Calculated properties

## CoSi2 in No. 225, substrate-free layer, 1.84 nm thick, parallel to the (111) plane, 18-atomic-layer slab, Si-terminated on both sides, unrelaxed spacing of 0.77 Å to the subsurface Co layer, ordered F adlayer (8.2 atoms/nm²) on the top surface, T = 300 K, transport along [10-1], projected onto atomic spheres
DFT (r2SCAN) results
remark: partly reconstructed from the ideal cut
ballistic conductance fraction on the F adatoms: 0.4 %
G_layer/G_total (ballistic, layer 1 from the top, Si): 1.5 %
G_layer/G_total (ballistic, layer 2 from the top, Co): 11.0 %
G_layer/G_total (ballistic, layer 3 from the top, Si): 1.4 %
G_layer/G_total (ballistic, layer 4 from the top, Si): 1.4 %
G_layer/G_total (ballistic, layer 5 from the top, Co): 9.3 %

## NiAl in No. 221, substrate-free layer, 1.07 nm thick, parallel to the (111) plane, 13-atomic-layer slab, Al termination on both surfaces, ordered Cl overlayer adsorbed on the upper one at a coverage of 7.1 atoms/nm², 300 K, current ∥ [10-1], atomic-sphere projection
DFT (r2SCAN) results
ballistic conductance fraction on the Cl adatoms: 1.9 %
G_layer/G_total (ballistic, layer 1 from the top, Al): 1.5 %
G_layer/G_total (ballistic, layer 2 from the top, Ni): 14.2 %
G_layer/G_total (ballistic, layer 3 from the top, Al): 1.7 %
G_layer/G_total (ballistic, layer 4 from the top, Ni): 15.8 %
G_layer/G_total (ballistic, layer 5 from the top, Al): 1.4 %

## Cu in No. 225, substrate-free layer, 0.88 nm thick, parallel to the (110) plane, 7 monolayers, 300 K, transport along [1-10], projected onto atomic spheres
DFT (r2SCAN) results
fraction of the ballistic conductance carried by layer 1 from the top: 14.2 %
fraction of the ballistic conductance carried by layer 2 from the top: 14.0 %
fraction of the ballistic conductance carried by layer 3 from the top: 15.2 %
fraction of the ballistic conductance carried by layer 4 from the top: 13.2 %
fraction of the ballistic conductance carried by layer 5 from the top: 15.1 %
fraction of the ballistic conductance carried by layer 6 from the top: 14.0 %

## Rh in No. 225, substrate-free layer, 1.76 nm thick, parallel to the (111) plane, 8 atomic layers thick, top surface covered by an ordered nitrogen overlayer at 8 atoms nm⁻², T = 300 K, current ∥ [10-1], from atomic-sphere projections
DFT (r2SCAN) results
remark: magnetic here, unlike the bulk, perhaps spuriously; functionals differ widely on its moments; the adsorbed layer is unstable against desorbing as molecules
ballistic conductance fraction on the N adatoms: 0.8 %
fraction of the ballistic conductance carried by layer 1 from the top: 9.4 %
fraction of the ballistic conductance carried by layer 2 from the top: 13.4 %
fraction of the ballistic conductance carried by layer 3 from the top: 12.7 %
fraction of the ballistic conductance carried by layer 4 from the top: 12.3 %
fraction of the ballistic conductance carried by layer 5 from the top: 12.3 %

## RuSi in Pm-3m, free-standing 0.78 nm diameter [110] nanowire, 16 atoms per repeat, as Ru8Si8, 300 K, current along the wire, by projection on atomic spheres
DFT (r2SCAN) results
remark: magnetic here, unlike the bulk, perhaps spuriously
ballistic conductance projected onto the under-coordinated atoms, normalised to the total: 98.0 %

## NiSi2 in No. 225, substrate-free layer, 1.79 nm thick, parallel to the (100) plane, 13 atomic planes, both outermost planes Si, [011] transport at 300 K, from projections onto atom-centered spheres
DFT (r2SCAN) results
G_layer/G_total (ballistic, layer 7 from the top, Si): 3.6 %

## NbAs in No. 109, substrate-free layer, 1.18 nm thick, parallel to the (001) plane, ordered adsorption of 8.3 H atoms per nm² on the top Nb face of an asymmetrically terminated film 8 atomic layers thick, current flow at 300 K along the in-plane <100> direction that conducts less, from projections on atom-centered spheres
DFT (r2SCAN) results
remark: magnetic here, unlike the bulk, perhaps spuriously; functionals differ widely on its moments
ballistic conductance fraction on the H adatoms: 0.2 %
G_layer/G_total (ballistic, layer 1 from the top, Nb): 30.4 %
G_layer/G_total (ballistic, layer 2 from the top, As): 2.5 %
G_layer/G_total (ballistic, layer 3 from the top, Nb): 16.0 %
G_layer/G_total (ballistic, layer 4 from the top, As): 2.0 %
G_layer/G_total (ballistic, layer 5 from the top, Nb): 14.1 %

## W in No. 229, substrate-free layer, 2.24 nm thick, parallel to the (110) plane, 10 monolayers, 300 K, transport along [1-1-1], projected onto atomic spheres
DFT (r2SCAN) results
fraction of the ballistic conductance carried by layer 1 from the top: 17.5 %
fraction of the ballistic conductance carried by layer 2 from the top: 8.2 %
fraction of the ballistic conductance carried by layer 3 from the top: 8.7 %
fraction of the ballistic conductance carried by layer 4 from the top: 8.0 %
fraction of the ballistic conductance carried by layer 5 from the top: 7.6 %

## TiSi2 in No. 70, substrate-free layer, 1.24 nm thick, parallel to the (111) plane, cell with a shortest and c longest, slab of 20 atomic planes ending in Si on both sides, each cut 0.28 Å above the next Si plane, conduction along [1-10] at 300 K, resolved by projection onto spheres around the atoms
DFT (r2SCAN) results
remark: partly reconstructed from the ideal cut
G_layer/G_total (ballistic, layer 7 from the top, Si): 1.1 %
G_layer/G_total (ballistic, layer 8 from the top, Si): 1.2 %
G_layer/G_total (ballistic, layer 9 from the top, Si): 1.1 %
G_layer/G_total (ballistic, layer 10 from the top, Ti): 10.7 %

## PtAl in No. 198, substrate-free layer, 1.22 nm thick, parallel to the (100) plane, thickness: 10 atomic layers, termination on both faces: Al/Pt cut 0.92 Å above the next Al/Pt layer, temperature: 300 K, current direction: more conductive in-plane <100>, projection: atomic spheres
DFT (r2SCAN) results
G_layer/G_total (ballistic, layer 7 from the top, Al/Pt): 9.2 %
G_layer/G_total (ballistic, layer 8 from the top, Al/Pt): 9.3 %
G_layer/G_total (ballistic, layer 9 from the top, Al/Pt): 13.4 %
G_layer/G_total (ballistic, layer 10 from the top, Al/Pt): 13.0 %

## CoSi in No. 198, substrate-free layer, 1.75 nm thick, parallel to the (100) plane, thickness: 32 atomic layers, termination on both faces: Co/Si cut 0.87 Å above the next Co/Si layer, temperature: 300 K, current direction: more conductive in-plane <100>, projection: atomic spheres
DFT (r2SCAN) results
remark: magnetic here, unlike the bulk, perhaps spuriously; functionals differ widely on its moments
G_layer/G_total (ballistic, layer 31 from the top, Si): 1.6 %
G_layer/G_total (ballistic, layer 32 from the top, Co): 8.6 %

## Ag in No. 225, substrate-free layer, 0.95 nm thick, parallel to the (111) plane, 4 monolayers, 300 K, transport along [10-1], projected onto atomic spheres
DFT (r2SCAN) results
fraction of the ballistic conductance carried by layer 1 from the top: 25.2 %
fraction of the ballistic conductance carried by layer 2 from the top: 24.8 %

## CoAl in No. 221, substrate-free layer, 3.99 nm thick, parallel to the (110) plane, 20 monolayers, 300 K, transport along [001], projected onto atomic spheres
DFT-PBEsol results
G_layer/G_total (ballistic, layer 7 from the top, Al/Co): 4.3 %
G_layer/G_total (ballistic, layer 8 from the top, Al/Co): 4.4 %
G_layer/G_total (ballistic, layer 9 from the top, Al/Co): 4.4 %
G_layer/G_total (ballistic, layer 10 from the top, Al/Co): 4.4 %

## CuAl2 in I4/mcm, free-standing 1.12 nm thick (101) film, 18 atomic layers, both faces Al-terminated and cut 0.34 Å above the next Cu layer, 300 K, current along [1-1-1], by projection on atomic spheres
DFT (r2SCAN) results
remark: partly reconstructed from the ideal cut
G_layer/G_total (ballistic, layer 1 from the top, Al): 4.1 %
G_layer/G_total (ballistic, layer 2 from the top, Cu): 8.6 %
G_layer/G_total (ballistic, layer 3 from the top, Al): 3.6 %
G_layer/G_total (ballistic, layer 4 from the top, Al): 3.4 %
G_layer/G_total (ballistic, layer 5 from the top, Cu): 9.0 %
G_layer/G_total (ballistic, layer 6 from the top, Al): 3.5 %

## IrAl in No. 221, substrate-free layer, 1.48 nm thick, parallel to the (110) plane, 7 monolayers, 300 K, transport along [001], projected onto atomic spheres
DFT (r2SCAN) results
G_layer/G_total (ballistic, layer 1 from the top, Al/Ir): 22.0 %
G_layer/G_total (ballistic, layer 2 from the top, Al/Ir): 14.3 %
G_layer/G_total (ballistic, layer 3 from the top, Al/Ir): 9.9 %
G_layer/G_total (ballistic, layer 4 from the top, Al/Ir): 7.7 %

## MoSi2 in No. 139, substrate-free layer, 1.17 nm thick, parallel to the (001) plane, 9-atomic-layer slab, Si-terminated on both sides, unrelaxed spacing of 1.29 Å to the subsurface Mo layer, ordered F adlayer (9.7 atoms/nm²) on the top surface, T = 300 K, transport along [010], projected onto atomic spheres
DFT (r2SCAN) results
ballistic conductance fraction on the F adatoms: 1.9 %
G_layer/G_total (ballistic, layer 1 from the top, Si): 2.1 %
G_layer/G_total (ballistic, layer 2 from the top, Mo): 41.6 %
G_layer/G_total (ballistic, layer 3 from the top, Si): 0.9 %
G_layer/G_total (ballistic, layer 4 from the top, Si): 1.7 %
G_layer/G_total (ballistic, layer 5 from the top, Mo): 16.1 %

## Mo in No. 229, substrate-free layer, 2.9 nm thick, parallel to the (110) plane, 13 atomic layers thick, top surface covered by an ordered hydrogen overlayer at 7.1 atoms nm⁻², T = 300 K, current ∥ [1-1-1], from atomic-sphere projections
DFT (r2SCAN) results
ballistic conductance fraction on the H adatoms: 0.1 %
fraction of the ballistic conductance carried by layer 1 from the top: 11.4 %
fraction of the ballistic conductance carried by layer 2 from the top: 6.3 %
fraction of the ballistic conductance carried by layer 3 from the top: 7.0 %
fraction of the ballistic conductance carried by layer 4 from the top: 7.0 %
fraction of the ballistic conductance carried by layer 5 from the top: 7.0 %